- trigonal Mn₂AsBr (P3m1, trigonal), P = 1 GPa: rVV10 DOS at the Fermi level 0.464 states/eV per atom, Fermi-surface average of vF 1.478 10⁵ m/s, maximum site-projected spin moment 3.424 Bohr magnetons
- CuZnO2 (P3m1): GGA-PBEsol DOS at the Fermi level 0.632 states/eV per atom, Fermi-surface average of vF 2.280 10⁵ m/s, Hill shear modulus 30.66 GPa, Hill-averaged Young's modulus 85.99 GPa, C11 193.3 GPa, C12 132.0 GPa
- hexagonal MoRuSi (P6̄2m, hexagonal): GGA-PBE DOS at the Fermi level 1.227 states/eV per atom
- zincblende HfN: GGA-PBE DOS at the Fermi level 0.322 states/eV per atom, energy per atom referenced to the P63/mmc structure 247.7 meV/atom